{"formula": "Si dangling bond bonded to two C atoms and one N atom near the interface between nitrided SiO2 and 4H-SiC(11-20)", "case": "0.6 Å into the 4H-SiC from interface 1, total charge +1, reaction: Si-H + H in a bond of the channel → bare Si + H2", "xc": "r2SCAN", "remark": "one path at one site in one model; the bonds that change differ from those named; the same calculation in HSE06 missed its lab check", "forward energy barrier [eV]": 0.78, "back-reaction barrier, E_b,rev [eV]": 0.98, "energy change of the reaction (products minus reactants) [eV]": -0.20}
{"formula": "Ga dangling bond back-bonded to three N atoms near the interface of SiO2 on the polar faces of GaN", "case": "0.7 Å into the GaN from interface 1, the Ga face, (0001), of GaN against SiO2, total charge +1, reaction: Ga-H + H on an anion → bare Ga + H2", "xc": "HSE06", "remark": "one path at one site in one model; an end point may not be fully relaxed; not checked against measurements", "forward energy barrier [eV]": 0.54}
{"formula": "regular In–O bond near the a-SiO2/a-InGaZnO4 interface (model 2)", "case": "0.2 Å into the amorphous SiO2 from interface 2, total charge 0, reaction: In-O + H2 → In-H + H-O", "xc": "RPBE", "remark": "one path at one site in one model; may include a change elsewhere in the stack; not checked against measurements", "forward energy barrier [eV]": 1.21, "back-reaction barrier, E_b,rev [eV]": 0.27, "energy change of the reaction (products minus reactants) [eV]": 0.94}
{"formula": "a Si dangling bond (backed by two Ge and one Si) near the interface of HfO2/SiO2 on Si0.75Ge0.25(001) strained to Si", "case": "0.6 Å into the Si0.75Ge0.25 from interface 4, the lower (001) face of Si0.75Ge0.25 against SiO2, total charge 0, reaction: Si• + HF → Si-F + H", "xc": "r2SCAN", "remark": "one path at one site in one model; a route with other bond changes is lower; the released atom ends up bonded, not free; not checked against measurements", "forward energy barrier [eV]": 1.58, "back-reaction barrier, E_b,rev [eV]": 1.69}
{"formula": "an N vacancy near the interface of Al2SiO5 on GaN(0001)", "case": "1.5 Å into the GaN from interface 1, the Ga face, (0001), of GaN against Al2SiO5, total charge +1, reaction: the N vacancy + H2 → 2 H on its cations", "xc": "HSE06", "remark": "one path at one site in one model; not checked against measurements", "forward energy barrier [eV]": 0.34, "back-reaction barrier, E_b,rev [eV]": 1.66, "energy change of the reaction (products minus reactants) [eV]": -1.32}
{"formula": "a Si dangling bond (backed by three Si) near the interface of Si2N2O on Si(001)", "case": "1.0 Å into the Si from interface 2, total charge 0, reaction: Si-H + HF → Si-F + H2", "xc": "HSE06", "remark": "one path at one site in one model; the bonds that change differ from those named; not checked against measurements", "forward energy barrier [eV]": 1.62, "back-reaction barrier, E_b,rev [eV]": 2.10, "energy change of the reaction (products minus reactants) [eV]": -0.48}
{"formula": "V_O near the m-HfO2(001)/a-SiO2 interface", "case": "0.7 Å into the monoclinic HfO2 from interface 1, total charge +1, reaction: H in the O vacancy → the vacancy + H on a nearby anion", "xc": "HSE06", "remark": "one path at one site in one model; not checked against measurements", "forward energy barrier [eV]": 3.47}
{"formula": "three-coordinated Si dangling-bond site (all three neighbours Si) near the interface of HfO2/SiO2 on a Si(001) substrate", "case": "0.6 Å into the Si from interface 4, the lower (001) face of Si against SiO2, total charge 0, reaction: Si-F + H2O → Si-OH + HF", "xc": "r2SCAN+rVV10", "remark": "one path at one site in one model; not checked against measurements", "forward energy barrier [eV]": 1.32, "back-reaction barrier, E_b,rev [eV]": 1.01, "energy change of the reaction (products minus reactants) [eV]": 0.31}
{"formula": "dangling bond of Ge3≡Ge• type near the Ge(001)/GeO2 interface", "case": "0.9 Å into the Ge from interface 1, total charge 0, reaction: Ge-H + HF → Ge-F + H2", "xc": "HSE06", "remark": "one path at one site in one model; may include a change elsewhere in the stack; not checked against measurements", "forward energy barrier [eV]": 1.77, "back-reaction barrier, E_b,rev [eV]": 1.45, "energy change of the reaction (products minus reactants) [eV]": 0.32}
{"formula": "In dangling-bond defect (two In–P back bonds, one In–O) in the interfacial region of Al2O3 on In-terminated InP(001)", "case": "0.5 Å into the InP from interface 1, the upper cation-terminated (001) face of InP against Al2O3, total charge 0, reaction: In• + H2 → In-H + H", "xc": "r2SCAN", "remark": "one path at one site in one model; the released atom ends up bonded, not free; not checked against measurements", "forward energy barrier [eV]": 1.17}
{"formula": "a regular O atom near the interface of amorphous Al2O3 on amorphous In3GaZn2O8", "case": "3.2 Å into the amorphous Al2O3 from interface 1, total charge +1, reaction: O-H → H on another O, sought towards the channel's middle", "xc": "HISS", "remark": "one path at one site in one model; an end point may not be fully relaxed; not checked against measurements", "forward energy barrier [eV]": 0.51, "back-reaction barrier, E_b,rev [eV]": 0.20, "energy change of the reaction (products minus reactants) [eV]": 0.31}
{"formula": "regular O atom near the interface between a-Al2O3 and the bixbyite-structure In2O3(001) beneath it", "case": "1.9 Å into the amorphous Al2O3 from interface 1, total charge +1, reaction: O-H → H on another O, sought towards the channel's middle", "xc": "HSE06", "remark": "one path at one site in one model; the reactants have a lower arrangement; not checked against measurements", "forward energy barrier [eV]": 0.20}